PBEsol run on Ca3Zn2P4 (C2/m) finished: G_VRH = 42.19 GPa, Hill Young's modulus E_H = 104.2 GPa, maximum phonon frequency at Γ (simulation cell) = 418.0 cm^-1, isotropic Poisson ratio (VRH) = 0.235, polycrystalline P-wave velocity = 5.879 km/s, transverse wave speed c_T in a polycrystalline solid = 3.461 km/s
HSE06 run on WCuAl2 (I4/mmm) finished: lowest zone-center optical phonon frequency (negative if imaginary) = 85.08 cm^-1
BEEF-vdW run on Ru3InSiGe (I4/mmm) finished: mean atomic volume = 14.6 Å^3/atom
r²SCAN run on TiFe2Co2Au (Imm2), +2% (001) biaxial strain (remark: doubtful) finished: density of states N(E) averaged over approximately E_F ± 0.2 eV = 0.607 states/eV per atom, spin polarization near the Fermi level = -34.41 %, largest local spin magnetic moment μ_spin = 2.849 μ_B, strain energy E_s = 8.051 meV/atom, mean in-plane stress (negative in compression) = 4.683 GPa
MACE-MPA-0 (machine-learned potential) run on ordered PbGeS0.5Te1.5 (R3m) finished: lowest zone-center optical phonon frequency (negative if imaginary) = 25.29 cm^-1
HISS+SOC run on Mg3Hg2ZnS6 (P3m1) finished: calculated minimum vertical band gap = 2.076 eV, reciprocal of the direction-averaged inverse hole effective mass = 0.490 m₀
r²SCAN run on In2Al2AsBi3 (P3m1) finished: lowest zone-center optical phonon frequency (negative if imaginary) = 23.45 cm^-1, mean phonon thermal conductivity κ_ph at a temperature of 300 K = 5.475 W/m·K, lattice thermal conductivity perpendicular to the c axis at 300 K = 6.217 W/m·K, c-axis component of the lattice thermal conductivity tensor at 300 K = 3.989 W/m·K, isotopically pure lattice thermal conductivity κ_pure at 300 K, averaged over x, y and z = 5.476 W/m·K
PBEsol run on BaSiTe3 (P-1) finished: reciprocal of the direction-averaged inverse hole effective mass = 0.388 m₀, G_VRH = 9.47 GPa, Hill Young's modulus E_H = 23.99 GPa, isotropic Poisson ratio (VRH) = 0.267, polycrystalline P-wave velocity = 2.384 km/s